Calculated properties

## monoclinic ZrHfO<sub>4</sub> (space group Pc), Pt<sub>Hf</sub>, net magnetization 1 μB (q = -1), 0 μB (q = -2), metastable geometry for q = -2
HSE06 results
remark: one vibration describes it poorly; the host also self-traps holes; such barriers missed their lab check, and real ones can be far lower
classical hole capture barrier at charge -2 from the configuration coordinate diagram: 1.19 eV
Marcus barrier for hole capture in charge state -2: 0.47 eV

## perovskite SrTiO<sub>3</sub>:Hf (4 Hf_Ti per 8 f.u.), single SQS, relaxed to zero stress
PBEsol results
remark: not checked against measurements
energy of formation from the perovskites, 0.5 SrTiO<sub>3</sub> + 0.5 SrHfO<sub>3</sub>: 79.1 meV per formula unit

## bare Co(0001), surface Co atom (bonded to H and 9 Co, and to Si of the adsorbate; 0.1 Å above the adsorbate-free surface's top heavy atom; one of 6 alike) beside reacted trisilylamine (split into H8NSi3 (on Co) and H (on Co)), coverage 1.19 per nm²
r²SCAN ΔSCF on r²SCAN+rVV10 geometries results
remark: its lab check passed, but had no case like this; its calibration, in a metal, may not carry over; other products may be lower; about the mean of a spin-split line
binding energy of the Co 2p3/2 photoemission line (zero at the Fermi level, calibrated using one measured line): 778.49 eV

## elementary step CHCHCHCCCHO* + * → CHCCCHO* + C<sub>2</sub>H<sub>2</sub>* on Mo(110)
r²SCAN+rVV10//rev-vdW-DF2 results
remark: not checked against measurements
energy change of the surface reaction, each species adsorbed on its own: -1.11 eV

## diamond cubic Si (space group Fd-3m), H<sub>i</sub>–V<sub>Si</sub> pair, defect charge -1, total spin 1, approximate point group C3v
PBEsol on HSE06 geometries results
remark: the ground state is unsure
total spin population on the H atoms: 0.07 electrons
total spin population on the Si atoms: 1.93 electrons

## am-InGaZnO<sub>4</sub>, O atom (bonded to 1 In, 1 Ga and 1 Zn; 2.93 Å from the defect) at an O vacancy (charge +2; the missing O was bonded to 2 In, 1 Ga and 1 Zn; nearest metals Zn at 2.5 Å, In at 2.5 Å, Ga at 2.7 Å, In at 2.8 Å and Zn at 3.1 Å)
r²SCAN results
remark: such values missed their lab check; a learned potential made the glass
¹⁷O quadrupolar coupling constant C_Q: 5.87 MHz
η<sub>Q</sub>: 0.43

## gas-phase ion-pair formation e⁻ + AlMe3(AsH3) → AlMe3⁻ + AsH3⁺ + e⁻
r²SCAN-D4//ωB97X-D3(BJ) results
remark: not checked against measurements
thermodynamic threshold (T = 0 K): 10.00 eV

## SiO2 on Si0.75Ge0.25(001) strained to Si, Ge atom (bonded to 3 Si at 2.37 to 2.42 Å and 1 Ge at 2.38 Å; 3.9 Å from the defect's centre; 4.9 Å into the Si0.75Ge0.25 from the interface) at a Si vacancy (charge -2; 4.8 Å into the Si0.75Ge0.25 from the interface) in a stack
PBEsol ΔSCF on HSE06 geometries results
remark: atoms' shifts narrowly missed their lab check; one small model of the interface; the alloy is an ordered stand-in
Ge 2p binding energy minus its average over interior sites of the Si<sub>0.75</sub>Ge<sub>0.25</sub> without the defect: -0.79 eV
germanium 2p chemical shift excluding final-state screening, referred to the average photoemission line inside the Si<sub>0.75</sub>Ge<sub>0.25</sub> without the defect: -0.76 eV
core-hole relaxation part of the Ge 2p chemical shift with respect to the mean line inside the defect-free Si<sub>0.75</sub>Ge<sub>0.25</sub>: -0.03 eV

## the gas-phase dissociation In(allyl)3 → In(allyl)2 + allyl
r²SCAN-D4//ωB97X-D3(BJ) results
remark: not checked against measurements
BDE(0 K): 1.52 eV

## three-coordinated Si dangling-bond site (all three neighbours O) near the interface of SiO<sub>2</sub> on a Si(001) substrate, interface model 2, 2.6 Å into the amorphous SiO2 from interface 1, total charge 0, reaction: Si-H + HCl → Si-Cl + H2
r²SCAN+rVV10 results
remark: one path at one site in one model; not checked against measurements
forward activation energy: 1.95 eV
energy of the transition state relative to the final state: 2.37 eV
energy of the final state relative to the initial state: -0.42 eV

## zircon-type HfSiO<sub>4</sub>, V<sub>Si</sub>–V<sub>O</sub> pair, charge -1, spin 1/2, about C1 symmetry, nucleus: Hf with 8 O at 1.92 to 2.37 Å, 4.48 Å from the atom with the most spin
DD-PBE0 on HSE06 geometries results
remark: this charge is never the stable one
atomic spin population (Voronoi partitioning): 0.002 electrons

## gas-phase protolysis WH2Cp2 + CH3OH → WH2(CH3O)Cp + CpH
transition-state theory with Eckart tunneling on ωB97M-V//ωB97X-D3(BJ) results
remark: this method missed its lab check on rates; part of the path wasn't followed, so the barrier may be higher
log₁₀ of the rate coefficient in cm³ molecule⁻¹ s⁻¹ at 100 °C in the high-pressure limit: -35.9
log₁₀ of the rate coefficient in cm³ molecule⁻¹ s⁻¹ at 200 °C in the high-pressure limit: -31.4
log₁₀ of the rate coefficient in cm³ molecule⁻¹ s⁻¹ at 300 °C in the high-pressure limit: -28.5
log₁₀ of the rate coefficient in cm³ molecule⁻¹ s⁻¹ at 400 °C in the high-pressure limit: -26.4

## hydroxylated α-cristobalite SiO<sub>2</sub>(101) (single silanols, 4.9 OH/nm²), Cl atom (bonded to B; accepting an H bond from O; one of 2 alike) of intact adsorbed BCl3, 0.61 nm⁻² coverage
r²SCAN ΔSCF on r²SCAN+rVV10 geometries results
remark: not checked against measurements
Cl 2p3/2 core-level shift (CLS) from the line of Cl bound to B in gas-phase BCl<sub>3</sub>: -1.86 eV
initial-state contribution to the chlorine 2p3/2 chemical shift from chlorine bonded to boron in BCl<sub>3</sub> vapour: -1.02 eV
screening term in ΔE<sub>B</sub>(Cl 2p3/2) relative to B-bound Cl in BCl<sub>3</sub>(g): -0.84 eV

## reaction Hf(N(CH3)2)* → Hf* + N(CH3)2* on Si-terminated HfSi(210) (axes b < c < a)
rev-vdW-DF2 results
remark: this method puts whole depositions too far uphill
energy change of the surface reaction, each species adsorbed on its own: 1.07 eV

## reaction in water of the H<sub>2</sub>F<sub>3</sub>⁻ anion with the silicon nitride model compound Si(OH)<sub>3</sub>-NHSiH<sub>3</sub> to break the Si–N bond, plus 3 explicit H2O, etchant conc. 1 M, proceeding associatively
ωB97M-V/SMD//B3LYP-D4 results
remark: this method missed its lab check; ωB97M-V's Si-N barriers are far below those from measured etch rates
ΔE‡_elec(gas) contribution to ΔG‡ (25 °C): -27.9 kJ mol⁻¹
continuum solvation contribution to the Gibbs energy of activation at 25 °C: -0.8 kJ mol⁻¹
zero-point component ΔE<sub>ZPE</sub> of the Gibbs activation energy at 25 °C: 19.7 kJ mol⁻¹
thermal enthalpy component of the free energy barrier at 25 °C: -3.9 kJ mol⁻¹
−TΔS contribution to ΔG‡ at 25 °C: 63.8 kJ mol⁻¹

## gaseous Fe(C6H6), name: (benzene)iron
B2GP-PLYP-D3(BJ)//ωB97X-D3(BJ) results
remark: not checked against measurements
VIE: 5.82 eV
vertical electron affinity (VEA): 0.10 eV

## β-Si<sub>3</sub>N<sub>4</sub>, V<sub>N</sub>–Ge<sub>Si</sub> pair, N site surrounded by 3 Si atoms averaging 1.73 Å away, m<sub>tot</sub>(q = +3) = 0 μB, m<sub>tot</sub>(q = +2) = 1 μB
r²SCAN results
remark: one charge is never the lowest (negative U); one charge would lose its carrier to a band; such energies were too low in their lab check
E<sub>em</sub> for electron capture at q = +3 (vertical, if radiative): 2.91 eV
E<sub>opt</sub> (vertical), hole photoionization to the valence band from charge +3: 2.08 eV

## lone K atom on a free-standing 1H-MoS<sub>2</sub> sheet, one layer thick, with Re substituting for one Mo, adsorption configuration, supercell of 81 atoms excluding the adatom
r²SCAN+rVV10 results
E<sub>HOMO</sub> vs. vacuum level on the side with the atom: -3.65 eV
ε<sub>LUMO</sub> relative to E<sub>vac</sub> on the atom's side: -3.32 eV

## clean Ru(0001), reaction [C2H5O]* + Hf(MeCp)2Me(OMe) → Me* + [C2H5O]Hf(MeCp)2(OMe) (Hf(MeCp)2Me(OMe) = methoxo(methyl)bis(methylcyclopentadienyl)hafnium) at a full inhibitor layer of ethanol (bound by EtOH → C2H5O* + ½ H2; 5.7 per nm²), cell footprint 1.57 nm²
r²SCAN+rVV10 results
remark: an unconfirmed saddle
Hf–O distance of the forming or breaking bond in the activated complex: 2.88 angstrom
Hf–C distance of the forming or breaking bond in the activated complex: 2.70 angstrom
C–Ru distance of the forming or breaking bond in the activated complex: 2.21 angstrom

## the gas-phase dissociation Rh(NH2) → Rh + NH2
PBE0-D3(BJ)//ωB97X-D3(BJ) results
remark: not checked against measurements; a ground state's spin is unsure; an atom's spin-orbit lowering may be too small
BDE(0 K): 2.50 eV

## a-HfO<sub>2</sub> (6.7 OH/nm²), reaction Si(nBu)(OH)3 → C4H11O3Si* + H* (by O-H scission; Si(nBu)(OH)3 = butyltrihydroxysilane), 1.19 nm² slab cell, gas phase at 10 Pa
transition-state theory on r²SCAN+rVV10 results
remark: this method missed its lab check on sticking probabilities; one patch of a glass that a learned potential made; other bonds change too; the product can fall back, so it assumes a further step that takes 1 s; the product is barely a minimum
log10 of the net turnover frequency in s⁻¹ at 150 °C, neglecting competing reactions: -2.6
log10 of the net turnover frequency in s⁻¹ at 250 °C, neglecting competing reactions: -2.1
log10 of the net turnover frequency in s⁻¹ at 350 °C, neglecting competing reactions: -2.9
log10 of the net turnover frequency in s⁻¹ at 450 °C, neglecting competing reactions: -4.7

## VSi2 (space group P6222), antisite disorder, long-range order parameter 0.90, where 1 is ordered and 0 random
r²SCAN on PBEsol geometries results
N(E<sub>F</sub>): 0.50 states/(eV atom)
energy per atom relative to the perfect crystal: 0.111 eV atom⁻¹

## gas-phase reaction TeCl⁻ → Te⁻ + Cl
ωB97M-V//ωB97X-D3(BJ) results
remark: not checked against measurements
fragmentation energy at 0 K: 3.05 eV

## clean Cu(111), reaction Hf(NEtMe)4 → C12H31HfN4* + H* (by C-H scission; Hf(NEtMe)4 = tetrakis(ethylmethylamido)hafnium) at a full inhibitor layer of butanethiol (bound by BuSH → C4H9S* + ½ H2; 6.1 per nm²), less one molecule per cell,, cell footprint 1.48 nm²
optB88-vdW//r²SCAN+rVV10 results
remark: not checked against measurements; an unconfirmed saddle
TS energy relative to separated reactants: 1.29 eV
energy barrier with respect to the adsorbed state: 2.23 eV
ΔE‡ shift of the TS level by the inhibitor (inhibited − uninhibited, best site on each): 2.22 eV